Simulation summary

- monoclinic titanium niobium tantalum carbide (TiNb<sub>2</sub>TaC<sub>4</sub>) (P2/m, monoclinic), Hf at the Nb position (HfNb) (site 1 of 2), dopant: Hf, 25%: MS2 electronic density of states near the Fermi level (within about 0.4 eV) 0.307 states/eV per atom